{"compound": "antifluorite Li2Te", "space_group": "Fm-3m", "system": "carriers: holes", "method": "full matrix elements in PBEsol, on HSE06's bands", "μh from full matrix elements [cm²/Vs]": 48}